Q: What does optPBE-vdW give for KBaMo6S6 (P-6, No. 174)?
A: The D(E) averaged from about 0.4 eV below to about 0.4 eV above EF is 0.393 states/eV per atom.

Task: estimate the r²SCAN result for CoNiAgSb4 (C2/m, No. 12) (biaxial ε∥ = -1%, (010) plane).
Answer: D(E) averaged from about 0.4 eV below to about 0.4 eV above EF 0.503 states/eV per atom

Q: What does r²SCAN give for Ru2PdNi3GeSi2 (Amm2, No. 38) (Amm2 ordering, 33% unlike pairs)?
A: The D(E) averaged from about 0.4 eV below to about 0.4 eV above EF is 0.517 states/eV per atom and the energy per atom referenced to the Amm2-ordered phase with 67% unlike pairs is -16.57 meV per atom.

Q: What does SOGGA11 give for MnCo2Zn (R-3m, No. 166) (remark: not the ground state; doubtful)?
A: The D(E) averaged from about 0.4 eV below to about 0.4 eV above EF is 1.113 states/eV per atom and the largest local magnetic moment (spin contribution) is 2.699 Bohr magnetons.

Q: What does LDA give for PtGe4 (P3_121, No. 152) (remark: doubtful: the average over energy may be far from the value at the Fermi level itself, and can even change the other way)?
A: The D(E) averaged from about 0.4 eV below to about 0.4 eV above EF is 0.266 states/eV per atom.

Task: estimate the r2SCAN+rVV10 result for NbPt4S6Se4 (P3m1) (+2.4% uniaxial strain along [11-20]).
Answer: D(E) averaged from about 0.4 eV below to about 0.4 eV above EF 0.212 states/eV per atom, energy relative to the unstrained structure 4.938 meV per atom and σ_uniaxial (tensile > 0) 3.287 GPa

Q: What does MS2 give for CrPt2Ga (P4/mmm, No. 123)?
A: The D(E) averaged from about 0.4 eV below to about 0.4 eV above EF is 0.352 states/eV per atom and the largest local magnetic moment (spin contribution) is 3.407 Bohr magnetons.

Q: What does optB88-vdW give for NbNi2Al8 (Immm, No. 71) (biaxial ε∥ = +4.5%, (100) plane) (remark: doubtful: the average over energy may be far from the value at the Fermi level itself, and can even change the other way)?
A: The D(E) averaged from about 0.4 eV below to about 0.4 eV above EF is 0.324 states/eV per atom.

Task: estimate the r2SCAN+rVV10 result for BaAg2 (Cmmm).
Answer: D(E) averaged from about 0.4 eV below to about 0.4 eV above EF 0.421 states/eV per atom

Q: What does MS-PBEl give for Ca2Ag2Ni7Au (Pm, No. 6)?
A: The D(E) averaged from about 0.4 eV below to about 0.4 eV above EF is 0.981 states/eV per atom.

Task: estimate the HSE06+D3(BJ) result for NbMo3S8 (Imm2, No. 44).
Answer: D(E) averaged from about 0.4 eV below to about 0.4 eV above EF 0.199 states/eV per atom

Q: What does PBEsol give for MgCdB4 (Fmmm)?
A: The D(E) averaged from about 0.4 eV below to about 0.4 eV above EF is 0.222 states/eV per atom and the total energy with respect to the Pmmm-ordered phase is 0.950 meV per atom.

Task: estimate the r²SCAN result for NbAs6O12 (R-3, No. 148).
Answer: D(E) averaged from about 0.4 eV below to about 0.4 eV above EF 0.240 states/eV per atom

Task: estimate the LDA result for WRuIr2O8 (Cmm2, No. 35) (under uniaxial strain of +2% in the [100] direction).
Answer: D(E) averaged from about 0.4 eV below to about 0.4 eV above EF 0.507 states/eV per atom

Task: estimate the PBEsol result for Ni6CoSi7 (P4/mmm, No. 123) (biaxial ε∥ = -1.5%, (100) plane).
Answer: D(E) averaged from about 0.4 eV below to about 0.4 eV above EF 0.375 states/eV per atom and mean in-plane stress (negative in compression) -0.633 GPa

Task: estimate the rev-vdW-DF2 result for Nb6MoPd (Fmmm, No. 69).
Answer: D(E) averaged from about 0.4 eV below to about 0.4 eV above EF 0.882 states/eV per atom

Q: What does r²SCAN give for Hf3Zr2VN6 (P3m1, No. 156)?
A: The D(E) averaged from about 0.4 eV below to about 0.4 eV above EF is 0.402 states/eV per atom, the modulus of rigidity (Hill average) is 146.6 GPa, the E_Hill is 372.3 GPa, the single-crystal elastic constant C11 is 507.9 GPa, the single-crystal elastic constant C12 is 152.6 GPa and the single-crystal elastic constant C13 is 135.3 GPa.

Task: estimate the LDA result for ScBN2 (P-6m2, No. 187).
Answer: D(E) averaged from about 0.4 eV below to about 0.4 eV above EF 0.312 states/eV per atom

Q: What does r2SCAN+D3(BJ) give for HfNbMo2S8 (P-6m2, No. 187)?
A: The D(E) averaged from about 0.4 eV below to about 0.4 eV above EF is 0.269 states/eV per atom.

Task: estimate the HISS result for Ca2Sc3S6 (C2/m, No. 12).
Answer: D(E) averaged from about 0.4 eV below to about 0.4 eV above EF 0.247 states/eV per atom

Task: estimate the r²SCAN result for HfZr2S2Te3Se (Cm) (Cm order with 38% unlike pairs).
Answer: D(E) averaged from about 0.4 eV below to about 0.4 eV above EF 0.197 states/eV per atom

Q: What does r²SCAN give for Cd4Cu2S5O (C2/m, No. 12) (at the lattice parameters of Ca4Cu2S5O)?
A: The D(E) averaged from about 0.4 eV below to about 0.4 eV above EF is 0.171 states/eV per atom.

Task: estimate the WC result for Ba2AgAl2O6 (C2/m).
Answer: D(E) averaged from about 0.4 eV below to about 0.4 eV above EF 0.186 states/eV per atom

Q: What does rev-vdW-DF2 give for Ta4SeS11 (Pm) (+2% biaxial strain in the (010) plane, other dimensions held)?
A: The D(E) averaged from about 0.4 eV below to about 0.4 eV above EF is 0.208 states/eV per atom, the energy relative to the unstrained structure is 5.253 meV per atom and the mean in-plane stress (negative in compression) is 2.096 GPa.